vdW-DF3-opt2 run on Pd5Sn [R32] finished: ΔHf = -0.33 eV per atom
r2SCAN+SOC run on tin germanide (SnGe2) [Imm2, orthorhombic] finished: DOS within ~0.2 eV of EF = 0.020 states/eV per atom
HSE06+D3 run on Cl3F [Cmc2_1, orthorhombic] finished: lattice parameter along the a axis = 7.124 Å, unit-cell parameter b = 8.474 Å, cell length c = 7.584 Å, mass density = 1.819 g/cm3, avg. NN distance rNN = 1.808 Å, distance from chlorine to the closest atom in its first coordination shell = 1.648 Å
GW (G₀W₀@r2SCAN) run on chalcopyrite ZnSiAs2, 3 GPa finished: computed lowest direct bandgap = 1.613 eV [expt.: ZnSiAs2 (I-42d) at ambient pressure: smallest direct gap = 2.13 eV (300 K, A transition, electroreflectance)]
r2SCAN run on scheelite ZrGeO4 finished: elastic constant C44 = 79.96 GPa, Hill-averaged Poisson ratio = 0.313, vL (polycrystal) = 7.724 km/s, transverse wave speed cT in a polycrystalline solid = 4.031 km/s, Debye temperature ΘD from the average sound velocity = 613.1 K
HSE06 run on intermetallic MnIr2 [Cmmm, orthorhombic], uniaxially strained by +2.4% along [010] finished: computed energy band gap = 0.00 eV
rVV10 run on Cd2SnPbGe2P2As2 [P1], -1.6% biaxial strain in the (100) plane finished: DOS within ~0.2 eV of EF = 0.106 states/eV per atom
PBEsol run on Hf2NiIr [Fm-3m] finished: lowest optical-branch frequency at the BZ center (negative for an imaginary mode) = 65.51 cm-1